Al4NiRh (P4/mmm) by GGA-PBEsol -> S-wave velocity of the polycrystalline material 3.114 km s⁻¹, elastic-constant Debye temperature TD 415.7 K
Ag2LaSr3Zn2 (Cm) by r²SCAN -> S-wave velocity of the polycrystalline material 1.352 km s⁻¹, elastic-constant Debye temperature TD 145.2 K
Tl2HfCl4IBr (Cm) by GGA-PBEsol -> S-wave velocity of the polycrystalline material 0.839 km s⁻¹, elastic-constant Debye temperature TD 90.38 K
Au2HfN2Zr5 (I4/mmm) by HSE -> S-wave velocity of the polycrystalline material 3.076 km s⁻¹, elastic-constant Debye temperature TD 393.7 K
Zr6AlCrO2 (Amm2) by r²SCAN -> S-wave velocity of the polycrystalline material 3.650 km s⁻¹, elastic-constant Debye temperature TD 470.5 K
Al5As4GaP2 (C2) by r²SCAN -> S-wave velocity of the polycrystalline material 3.082 km s⁻¹, elastic-constant Debye temperature TD 393.9 K
As2BaCu2O2Sr3 (Pm) by r²SCAN -> S-wave velocity of the polycrystalline material 2.599 km s⁻¹, elastic-constant Debye temperature TD 306.2 K
Cd2Hg3Se2TeS2 (Pm) by Stillinger-Weber (force field) -> S-wave velocity of the polycrystalline material 1.812 km s⁻¹, elastic-constant Debye temperature TD 199.2 K
La3CoGa3Ge2 (P-62m) by GGA-PBEsol -> S-wave velocity of the polycrystalline material 2.441 km s⁻¹, elastic-constant Debye temperature TD 292.1 K
BaSr3Pd2Au (R3m) by PET-OMAD-S (machine-learned potential) -> S-wave velocity of the polycrystalline material 1.521 km s⁻¹, elastic-constant Debye temperature TD 162.9 K
ordered Pd5Zn0.75Cd0.25 (I4/mmm) by MACE-MPA-0 (machine-learned potential) -> S-wave velocity of the polycrystalline material 2.100 km s⁻¹, elastic-constant Debye temperature TD 282.5 K
AgAu3Pt4W4 (I4mm) by EAM (force field) (remark: doubtful: it relaxed to a cell whose proportions differ from the given one's by over 8%) -> S-wave velocity of the polycrystalline material 1.224 km s⁻¹, elastic-constant Debye temperature TD 162.7 K
Ag2SiSe3 (Cmc21) by GGA-PBEsol -> S-wave velocity of the polycrystalline material 1.627 km s⁻¹, elastic-constant Debye temperature TD 189.7 K
AsBa4La4Sb3 (Amm2) by PET-OMat-S (machine-learned potential) -> S-wave velocity of the polycrystalline material 1.643 km s⁻¹, elastic-constant Debye temperature TD 162.5 K
Au2Ni3PdTa2 (C222) by EAM (force field) -> S-wave velocity of the polycrystalline material 1.556 km s⁻¹, elastic-constant Debye temperature TD 213.6 K
CdNa2SSe3Si (Cm) by PET-OMAD-S (machine-learned potential) -> S-wave velocity of the polycrystalline material 1.821 km s⁻¹, elastic-constant Debye temperature TD 214.1 K